{"compound": "the gas-phase reaction Mn(CF3)(CO)5 → Mn(CO)5 + CF3", "method": "a collision-limit estimate on PBE0-D3(BJ)", "remark": "not checked against measurements", "log10 k∞ (s⁻¹), upper bound, 200 °C": -4.6, "log10 k∞ (s⁻¹), upper bound, 300 °C": -0.6, "log10 k∞ (s⁻¹), upper bound, 400 °C": 2.2}
{"compound": "gas-phase reaction [NbF5]2 → 2 NbF5", "method": "a collision-limit estimate on ωB97M-V//PBE0-D3(BJ)", "remark": "not checked against measurements", "log10 k∞ (s⁻¹), upper bound, 200 °C": 8.2, "log10 k∞ (s⁻¹), upper bound, 300 °C": 10.0, "log10 k∞ (s⁻¹), upper bound, 400 °C": 11.2}
{"compound": "gas-phase reaction Si(NMe2) → Si + NMe2", "method": "a collision-limit estimate on r2SCAN-D4//PBE0-D3(BJ)", "remark": "not checked against measurements", "log10 k∞ (s⁻¹), upper bound, 200 °C": -23.6, "log10 k∞ (s⁻¹), upper bound, 300 °C": -16.5, "log10 k∞ (s⁻¹), upper bound, 400 °C": -11.5}
{"compound": "gas-phase reaction SiCl2(OiPr)2 → SiCl2(OiPr) + OiPr", "method": "a collision-limit estimate on CCSD(T)//PBE0-D3(BJ)", "remark": "not checked against measurements", "log10 k∞ (s⁻¹), upper bound, 200 °C": -36.1, "log10 k∞ (s⁻¹), upper bound, 300 °C": -26.1, "log10 k∞ (s⁻¹), upper bound, 400 °C": -19.0}
{"compound": "gas-phase reaction TiCl3(NEtMe) → TiCl2(NEtMe) + Cl", "method": "a collision-limit estimate on ωB97M-V//PBE0-D3(BJ)", "remark": "not checked against measurements", "log10 k∞ (s⁻¹), upper bound, 200 °C": -25.3, "log10 k∞ (s⁻¹), upper bound, 300 °C": -17.9, "log10 k∞ (s⁻¹), upper bound, 400 °C": -12.7}
{"compound": "gas-phase reaction ReCp(CO)2(PMe3) → ReCp(CO)2 + PMe3", "method": "a collision-limit estimate on CCSD(T)//PBE0-D3(BJ)", "remark": "not checked against measurements", "log10 k∞ (s⁻¹), upper bound, 200 °C": -13.4, "log10 k∞ (s⁻¹), upper bound, 300 °C": -7.7, "log10 k∞ (s⁻¹), upper bound, 400 °C": -3.7}
{"compound": "gas-phase reaction InMe2(NHEt) → InMe2 + NHEt", "method": "a collision-limit estimate on ωB97M(2)//PBE0-D3(BJ)", "remark": "not checked against measurements", "log10 k∞ (s⁻¹), upper bound, 200 °C": -13.7, "log10 k∞ (s⁻¹), upper bound, 300 °C": -8.0, "log10 k∞ (s⁻¹), upper bound, 400 °C": -3.9}
{"compound": "gas-phase reaction SbF3 → SbF2 + F", "method": "a collision-limit estimate on ωB97M-V//PBE0-D3(BJ)", "remark": "not checked against measurements", "log10 k∞ (s⁻¹), upper bound, 200 °C": -35.9, "log10 k∞ (s⁻¹), upper bound, 300 °C": -26.6, "log10 k∞ (s⁻¹), upper bound, 400 °C": -20.1}